Simulation summary

rhombohedral Mn1 O3 Sc1 (R3) by r2SCAN+U => V/N 10.9 Å3/atom